DFT results

Within PBEsol + Boltzmann transport, CsCl-type RhAl(110) with one adsorbed F atom per cell (100 Å² surface cell) (remark: the same calculation in r2SCAN missed its lab check on pure metals; a wider cell would probably scatter more) is found to have a fraction of drift momentum lost in surface scattering, 1 - p (0 if specular) of 0.258, a resistivity size-effect coefficient per surface, Δρ × t, thick-film limit, average over current directions of 7.15 μΩ cm nm, an excess resistivity × film thickness per surface, thick-film limit, for current flow along [001] of 8.15 μΩ cm nm, an excess resistivity × film thickness per surface, thick-film limit, for current flow along [1-10] of 6.13 μΩ cm nm, a per-defect diffuse scattering cross section of 15.7 Å² and an increase in ρt over the clean surface, normalized to 1 defect per nm² of 4.33 μΩ cm nm.
Within PBEsol + spin-orbit coupling + Boltzmann transport, bcc W(110) roughened by 0.5 monolayer of its own atoms on random lattice sites (ensemble average over 2 supercells, each 114 Å² in surface area) (remark: the same calculation in r2SCAN missed its lab check) is found to have a fraction of drift momentum lost in surface scattering, 1 - p (0 if specular) of 0.712, a resistivity size-effect coefficient per surface, Δρ × t, thick-film limit, average over current directions of 11.22 μΩ cm nm, an excess resistivity × film thickness per surface, thick-film limit, for current flow along [001] of 13.48 μΩ cm nm and an excess resistivity × film thickness per surface, thick-film limit, for current flow along [1-10] of 8.94 μΩ cm nm.